tetragonal MgWPt2 (space group No. 123), neutral Pt-on-Mg antisite, 32-atom cell | DFT (r2SCAN) | mean radial shift ⟨Δr⟩ of the defect's first neighbours (negative if inward) -0.021 Å | maximum change in position of a host atom 0.104 Å
trigonal Sn4S5Te3 (space group No. 156), neutral S interstitial, 36-atom cell | r2SCAN+D3(BJ) | maximum change in position of a host atom 0.329 Å
orthorhombic Ti4GeN2 (space group No. 63), Sn replacing Ge, 1 in 6 | hybrid DFT (HSE06) | ΔE_sub 1.59 eV
orthorhombic MgZnO2 (space group No. 51), B replacing Zn (site 1 of 2), 1 in 8 | MS2 (remark: doubtful: it includes the strain energy of another functional's geometry) | ΔE_sub 2.37 eV
tetragonal LaPdMnGe2 (space group No. 119) | PBEsol+DMFT | maximum long-time d-shell magnetic moment in the paramagnetic phase 3.328 Bohr magnetons | largest instantaneous d-shell magnetic moment 3.520 Bohr magnetons
tetragonal TaSn2 (space group No. 140), neutral Ta vacancy, 24-atom cell | r2SCAN+rVV10 | DOS within ~0.4 eV of E_F 0.566 states/eV per atom
tetragonal Y2Ni4GeAs3 (space group No. 115) | hybrid DFT (HSE06) | heat of formation -0.90 eV atom⁻¹
monoclinic Co7Pt3 (110) (space group No. 12), 14.0 Å film | DFT-PBEsol | surface energy 2.79 J m⁻²
MgYPd2 (space group P4/mmm), neutral Mg vacancy, 32-atom cell, from the pure elements | PET-MAD-S 1.6 (machine-learned potential) | formation enthalpy 1.99 eV
orthorhombic UWC2 (space group No. 62) | r2SCAN+D3(BJ) | heat of formation -0.40 eV atom⁻¹
trigonal SrGaSiH (space group No. 156) | TASK | calculated E_g (direct) 1.819 eV
ZrV2Te6, sheet | DFT-PBEsol | vacuum work function 4.74 eV
monoclinic Bi3GaO6 (001) (space group No. 14), 16.2 Å film | HISS+SOC | calculated E_g (direct) 3.235 eV
monoclinic RhGaSe3 (space group No. 11), free-standing 2D crystal, 2 layers | HSE06+D3 | ionization potential (IP) 6.06 eV
rhombohedral SrGa2B2O7 (space group No. 155) | r2SCAN+rVV10 | calculated largest spacing between adjacent energy levels near the Fermi level 4.421 eV | calculated E_LUMO − E_HOMO 4.421 eV
rhombohedral Sn3Si4Ge7 (space group No. 146), As replacing Ge (site 2 of 3), 1 in 14 | PET-OMat-S (machine-learned potential) | ΔE_sub 0.27 eV
cubic MgZrPd2 (110) (space group No. 225), 11.4 Å film | PET-MAD-S 1.6 (machine-learned potential) | surface energy 1.36 J m⁻²
BaMnPtO6 (space group P312) | DFT-PBEsol | net spin moment 0.11 μB per atom
trigonal Mg6Ir2Rh (space group No. 164) | vdW-DF2 (remark: doubtful: it includes the strain energy of another functional's geometry) | heat of formation -0.49 eV atom⁻¹
monoclinic NaYCoWO6 (space group No. 4), neutral Y-on-W antisite, 40-atom cell | HISS (remark: doubtful) | calculated largest spacing between adjacent energy levels near the Fermi level 3.441 eV
hexagonal Ag6InSn (space group No. 187), neutral Sn interstitial, 24-atom cell, from the pure elements | MACE-MPA-0 (machine-learned potential) | formation enthalpy 2.33 eV
Ti3MoIr2 (space group Cmmm), (100) surface, 6.5 Å film | DFT (r2SCAN) | vacuum work function 4.66 eV
cubic V6RhGa (space group No. 200), Au replacing Rh, 1 in 4 | DFT-PBEsol | ΔE_sub 1.03 eV
rhombohedral Sn2Ge3Se2Te3 (space group No. 160) | MACE-MPA-0 (machine-learned potential) | V/N 28.5 Å3/atom
A15 Nb3Pb | hybrid DFT (HSE06) | DOS within ~0.4 eV of E_F 0.937 states/eV per atom
trigonal WMo2AlN4 (11-20) (space group No. 156), 4.4 Å film | DFT (r2SCAN) | vacuum work function 3.76 eV
monoclinic CaB2F8 (space group No. 12) | r2SCAN+rVV10 (remark: doubtful) | m_h* (harmonic average over directions) 7.039 m0
monoclinic HfZr2S3Se3 (space group No. 8), free-standing 2D crystal, 2 layers | rev-vdW-DF2 | m_h* (harmonic average over directions) 0.209 m0
orthorhombic Ru2Cl5Br (space group No. 38), Te replacing Cl (site 1 of 3), 1 in 20 | HSE06+D3(BJ) (remark: doubtful: it includes the strain energy of another functional's geometry) | ΔE_sub 0.85 eV
ZrIrAs (space group P-62m), (10-10) surface, 22.7 Å film | DFT (r2SCAN) | vacuum work function 3.65 eV
Ge (space group P-3m1), Mo substituting for Ge, 1 in 36 | B3LYP | calculated largest spacing between adjacent energy levels near the Fermi level 1.309 eV | calculated E_LUMO − E_HOMO 1.309 eV | total magnetic moment per cell 2 Bohr magnetons | maximum local spin moment 1.613 Bohr magnetons
Mg2RhAl4Ge2 (space group C2/m), neutral Ge vacancy, 36-atom cell | mBEEF | DOS within ~0.4 eV of E_F 0.258 states/eV per atom